Calculated properties

Formula & Space group & Theory & Remark & Result \\
\hline
Nb1 Pd2 & Cmcm & vdW-DF-C09 & doubtful: it includes the strain energy of another functional's geometry & enthalpy of formation -0.41 eV/atom \\
B2 O6 Sn1 Ti1 & R$\bar{3}$ & HSE06 & - & volume 11.2 Å3/atom \\